DFT results

When ZrWV<sub>2</sub> in Fm-3m is calculated with PBEsol (remark: without LO-TO splitting), the highest phonon wavenumber at q = 0 (without LO–TO splitting) is 238 1/cm. We ran SevenNet-l3i5 (machine-learned potential) on YTlGeCl6 in P312 (remark: without LO-TO splitting) and found that its highest phonon wavenumber at q = 0 (without LO–TO splitting) is 243 1/cm. We ran r2SCAN on Co3Si in P63/mmc (+2.4% uniaxial strain along [0001]) (remark: without LO-TO splitting) and found that its highest phonon wavenumber at q = 0 (without LO–TO splitting) is 360 1/cm. We ran HSE06 on HfCo3 in Pm-3m (remark: doubtful: the run may have ended in a false, metastable or unconverged electronic or spin state; without LO-TO splitting) and found that its highest phonon wavenumber at q = 0 (without LO–TO splitting) is 235 1/cm. When HgPbS<sub>2</sub> in P-4m2 (at 2 gigapascals) is calculated with rVV10 (remark: without LO-TO splitting), the highest phonon wavenumber at q = 0 (without LO–TO splitting) is 254 1/cm. When TaNi5 in P-62m is calculated with HSE06 (remark: without LO-TO splitting), the highest phonon wavenumber at q = 0 (without LO–TO splitting) is 293 1/cm. When stannite Cu2CdSiTe4 in I-42m (+1.5% biaxial strain in the (001) plane, other dimensions held) is calculated with r2SCAN (remark: without LO-TO splitting), the highest phonon wavenumber at q = 0 (without LO–TO splitting) is 337 1/cm. We ran PBEsol on HfPdGa in P-6m2 (remark: without LO-TO splitting) and found that its highest phonon wavenumber at q = 0 (without LO–TO splitting) is 233 1/cm.